Simulation summary

Q: What does r²SCAN give for tetragonal LaPtCuSn₂ (P4/nmm, No. 129)?
A: The interband ε2 (3 eV) is 11 and the interband ε2 (5 eV) is 7.8.

Task: estimate the r²SCAN result for tetragonal WRhPt₂ (I4̄m2, No. 119).
Answer: unscreened plasma energy of free electrons 5.29 eV, least unscreened plasma energy over polarisations 5.24 eV, sunlight absorbed by an opaque piece 37 %, daylight through a 10 nm film 8 %, width of hyperbolic range 0.00 eV and mean interband ε2 from 800 to 2500 nm 38

Q: What does r2SCAN+rVV10 give for hexagonal LaY₃Se₄ (P6₃/mmc, No. 194)?
A: The resistivity times mean free path along worst axis is 26.7 ×10⁻¹⁶ Ω m².

Q: What does r²SCAN give for tetragonal CaZn₆Al (P4/mmm, No. 123)?
A: The plasma frequency is 6.88 eV, the rms Fermi velocity is 9.72 ×10⁵ m/s, the resistivity times mean free path is 10.4 ×10⁻¹⁶ Ω m², the lowest plasma frequency is 5.81 eV, the highest plasma frequency is 7.36 eV and the resistivity times mean free path along best axis is 8.95 ×10⁻¹⁶ Ω m².

Q: What does r2SCAN+U give for monoclinic EuFe₂Cl₈ (P2/c, No. 13)?
A: The Curie Weiss temperature is -87 K.

Q: What does r²SCAN give for orthorhombic AgZnAl (Imm2, No. 44)?
A: The elastic constant (C44) is 71.8 GPa, the elastic constant (C55) is 60.7 GPa and the elastic constant (C66) is 29.2 GPa.

Task: estimate the r2SCAN+U result for tetragonal BaAcFeO₄ (I4mm, No. 107).
Answer: volume 15.0 Å³/atom

Task: estimate the r²SCAN result for chi-Mo₅Re₂₄.
Answer: reflectance (450 nm) 58 %, reflectance (550 nm) 61 %, reflectance (633 nm) 63 % and reflectance (650 nm) 63 %

Task: estimate the r2SCAN+rVV10 result for trigonal RbAgPdCl₆ (P312, No. 149).
Answer: electrons per atom (filled shells, Rb 4p) 6.0, band centre from the valence band top (filled shells, Rb 4p) -9.56 eV, electrons per atom (filled shells, Ag 4d) 9.9, band centre from the valence band top (filled shells, Ag 4d) -1.60 eV, electrons per atom (filled shells, Pd 4d) 8.2 and band centre from the valence band top (filled shells, Pd 4d) -4.32 eV

Q: What does HSE give for monoclinic Li₄NiFeO₆ (C2, No. 5)?
A: The calculated band gap is 2.66 eV.

Task: estimate the r2SCAN+U result for monoclinic Mn₃O₄F₂ (C2/m, No. 12).
Answer: bulk modulus 188 GPa

Q: What does r²SCAN give for Y2Pd3ZnSi4 (P-4m2)?
A: The resistivity times mean free path along worst axis is 31.9 ×10⁻¹⁶ Ω m².

Q: What does r²SCAN give for BaBiO2Cl (Cmcm)?
A: The mean Bader charge (Ba) is 1.61 e, the mean Bader charge (Bi) is 1.79 e, the mean Bader charge (O) is -1.28 e and the mean Bader charge (Cl) is -0.84 e.

Task: estimate the r²SCAN result for orthorhombic La₃RhSi₂ (Pnma, No. 62).
Answer: resistivity times mean free path along worst axis 151 ×10⁻¹⁶ Ω m²

Q: What does r²SCAN give for monoclinic SrPdO(PO₄) (C2/c, No. 15)?
A: The electrons per atom (filled shells, Pd 4d) is 8.3, the band centre from the Fermi level (filled shells, Pd 4d) is -2.43 eV, the electrons per atom (filled shells, P 3p) is 1.0, the band centre from the Fermi level (filled shells, P 3p) is -5.37 eV, the electrons per atom (filled shells, O 2p) is 5.0 and the band centre from the Fermi level (filled shells, O 2p) is -3.27 eV.

Q: What does HSE give for CsTlSe4 (Cm)?
A: The calculated least direct gap is 0.41 eV, the calculated band gap with spin-orbit coupling is 0.22 eV and the calculated least direct gap with spin-orbit coupling is 0.23 eV.